Computed values

SevenNet-l3i5 (machine-learned potential) run on orthorhombic Co2C in Pbcn, in the Co2N lattice finished: shear modulus (VRH average) = 44.94 GPa, Young's modulus E in the Hill approximation = 127.5 GPa, polycrystalline Poisson's ratio ν (Hill average) = 0.418, polycrystalline P-wave velocity = 6.396 km/s, transverse acoustic velocity vT in polycrystalline form = 2.395 km/s, ΘD (elastic) = 386.5 K
PET-OMat-S (machine-learned potential) run on tetragonal LaCeNi2Bi2 in P-4m2 finished: shear modulus (VRH average) = 36.93 GPa, Young's modulus E in the Hill approximation = 94.28 GPa, elastic modulus C11 = 118.2 GPa, elastic modulus C12 = 65.31 GPa, elastic modulus C13 = 28.01 GPa, elastic modulus C33 = 153.7 GPa
Stillinger-Weber (force field) run on monoclinic Cd6S2Se3Te in Cm finished: shear modulus (VRH average) = 31.14 GPa, Young's modulus E in the Hill approximation = 78.27 GPa, polycrystalline Poisson's ratio ν (Hill average) = 0.257, polycrystalline P-wave velocity = 4.153 km/s, transverse acoustic velocity vT in polycrystalline form = 2.376 km/s, ΘD (elastic) = 259.8 K
SevenNet-0+D3(BJ) (machine-learned potential) run on rhombohedral ZrTiPd2Si2 in R3m finished: shear modulus (VRH average) = 8.27 GPa, Young's modulus E in the Hill approximation = 24.37 GPa, elastic modulus C11 = 182.4 GPa, elastic modulus C12 = 142.7 GPa, elastic modulus C13 = 138.1 GPa, elastic modulus C33 = 173.2 GPa
optPBE-vdW run on tetragonal ZnAl2GeN4 in I-42m finished: shear modulus (VRH average) = 107.9 GPa, Young's modulus E in the Hill approximation = 269.3 GPa, elastic modulus C11 = 264.8 GPa, elastic modulus C12 = 132.6 GPa, elastic modulus C13 = 137.8 GPa
GFN1-xTB (tight binding) run on B4P3Sb in Amm2 finished: shear modulus (VRH average) = 114.1 GPa, Young's modulus E in the Hill approximation = 272.5 GPa, polycrystalline Poisson's ratio ν (Hill average) = 0.194, Vickers hardness predicted by an empirical model = 17.23 GPa, polycrystalline P-wave velocity = 8.578 km/s
PBEsol run on tetragonal CsRbWO4 in I-4 finished: shear modulus (VRH average) = 2.45 GPa, Young's modulus E in the Hill approximation = 7.01 GPa, elastic modulus C11 = 24.26 GPa, elastic modulus C12 = 15.97 GPa, elastic modulus C13 = 14.04 GPa
r2SCAN run on CrPtGa in P3m1 (remark: doubtful: the cell is unstable against strain in DFT) finished: shear modulus (VRH average) = 33.41 GPa, Young's modulus E in the Hill approximation = 93.30 GPa, elastic modulus C11 = 223.3 GPa, elastic modulus C12 = 161.8 GPa, elastic modulus C13 = 82.40 GPa, elastic modulus C33 = 253.3 GPa
MACE-MPA-0 (machine-learned potential) run on rhombohedral Ge7S5SeTe in R3m finished: shear modulus (VRH average) = 15.81 GPa, Young's modulus E in the Hill approximation = 41.34 GPa, elastic modulus C11 = 80.45 GPa, elastic modulus C12 = 29.07 GPa, elastic modulus C13 = 29.23 GPa, elastic modulus C33 = 30.90 GPa
MACE-MPA-0 (machine-learned potential) run on SnMnCrO6 in P312 finished: shear modulus (VRH average) = 88.56 GPa, Young's modulus E in the Hill approximation = 226.9 GPa, elastic modulus C11 = 302.8 GPa, elastic modulus C12 = 116.7 GPa, elastic modulus C13 = 120.1 GPa, elastic modulus C33 = 241.9 GPa
PET-OMAD-S (machine-learned potential) run on BaIrRh2In4 in R-3m finished: shear modulus (VRH average) = 37.75 GPa, Young's modulus E in the Hill approximation = 96.15 GPa, elastic modulus C11 = 165.5 GPa, elastic modulus C12 = 69.28 GPa, elastic modulus C13 = 37.67 GPa, elastic modulus C33 = 77.09 GPa
PBEsol run on cubic Ba3GeO in Pm-3m finished: shear modulus (VRH average) = 27.37 GPa, Young's modulus E in the Hill approximation = 67.40 GPa, elastic modulus C11 = 85.43 GPa, elastic modulus C12 = 19.93 GPa, elastic modulus C44 = 24.28 GPa, polycrystalline Poisson's ratio ν (Hill average) = 0.231
MEAM (force field) run on rhombohedral CrFe5Ni in R3m finished: shear modulus (VRH average) = 47.42 GPa, Young's modulus E in the Hill approximation = 130.7 GPa, elastic modulus C11 = 272.7 GPa, elastic modulus C12 = 146.9 GPa, elastic modulus C13 = 125.7 GPa, elastic modulus C33 = 273.9 GPa
SevenNet-0 (machine-learned potential) run on hexagonal CrAl5 in P-62m finished: shear modulus (VRH average) = 27.78 GPa, Young's modulus E in the Hill approximation = 75.58 GPa, elastic modulus C11 = 137.2 GPa, elastic modulus C12 = 74.95 GPa, elastic modulus C13 = 70.09 GPa, elastic modulus C33 = 113.0 GPa
PBEsol run on tetragonal Sr2Cu2MgO2Se2 in I4/mmm finished: shear modulus (VRH average) = 44.77 GPa, Young's modulus E in the Hill approximation = 113.3 GPa, elastic modulus C11 = 174.8 GPa, elastic modulus C12 = 56.75 GPa, elastic modulus C13 = 46.17 GPa
MACE-MPA-0 (machine-learned potential) run on orthorhombic Zr2MgN in Cmcm finished: shear modulus (VRH average) = 44.60 GPa, Young's modulus E in the Hill approximation = 112.4 GPa, polycrystalline Poisson's ratio ν (Hill average) = 0.260, polycrystalline P-wave velocity = 5.142 km/s, transverse acoustic velocity vT in polycrystalline form = 2.927 km/s, ΘD (elastic) = 372.3 K
LDA run on tetragonal Tl2SCl4Br2 in I4/mmm finished: shear modulus (VRH average) = 16.07 GPa, Young's modulus E in the Hill approximation = 42.18 GPa, elastic modulus C11 = 60.33 GPa, elastic modulus C12 = 18.84 GPa, elastic modulus C13 = 31.37 GPa
PET-OMat-S (machine-learned potential) run on PdCuIn2Bi4 in P3m1 finished: shear modulus (VRH average) = 8.78 GPa, Young's modulus E in the Hill approximation = 24.90 GPa, elastic modulus C11 = 66.35 GPa, elastic modulus C12 = 46.44 GPa, elastic modulus C13 = 41.04 GPa, elastic modulus C33 = 62.25 GPa
PET-MAD-S 1.6 (machine-learned potential) run on double perovskite Sr2CoNbO6 in Fm-3m finished: shear modulus (VRH average) = 115.8 GPa, Young's modulus E in the Hill approximation = 285.6 GPa, elastic modulus C11 = 355.2 GPa, elastic modulus C12 = 89.50 GPa, elastic modulus C44 = 105.7 GPa, polycrystalline Poisson's ratio ν (Hill average) = 0.233
PET-OMat-S (machine-learned potential) run on trigonal Fe5Ge in P-3m1 finished: shear modulus (VRH average) = 65.51 GPa, Young's modulus E in the Hill approximation = 169.8 GPa, elastic modulus C11 = 269.5 GPa, elastic modulus C12 = 95.58 GPa, elastic modulus C13 = 61.67 GPa, elastic modulus C33 = 276.0 GPa
MACE-MPA-0 (machine-learned potential) run on Hf4MoN3 in P63/mmc finished: shear modulus (VRH average) = 93.28 GPa, Young's modulus E in the Hill approximation = 249.2 GPa, elastic modulus C11 = 393.1 GPa, elastic modulus C12 = 190.2 GPa, elastic modulus C13 = 186.6 GPa, elastic modulus C33 = 366.0 GPa
PET-OMat-S+D3(BJ) (machine-learned potential) run on InAlCl6 in C2 finished: shear modulus (VRH average) = 9.35 GPa, Young's modulus E in the Hill approximation = 23.85 GPa, polycrystalline Poisson's ratio ν (Hill average) = 0.276
r2SCAN run on Mg2SSe in I-42d finished: shear modulus (VRH average) = 19.58 GPa, Young's modulus E in the Hill approximation = 52.57 GPa, elastic modulus C11 = 69.90 GPa, elastic modulus C12 = 48.31 GPa, elastic modulus C13 = 48.33 GPa
MACE-MPA-0 (machine-learned potential) run on La2Mn2Al2C in C2/m finished: shear modulus (VRH average) = 23.92 GPa, Young's modulus E in the Hill approximation = 63.08 GPa, polycrystalline Poisson's ratio ν (Hill average) = 0.319, polycrystalline P-wave velocity = 4.041 km/s, transverse acoustic velocity vT in polycrystalline form = 2.085 km/s, ΘD (elastic) = 257.9 K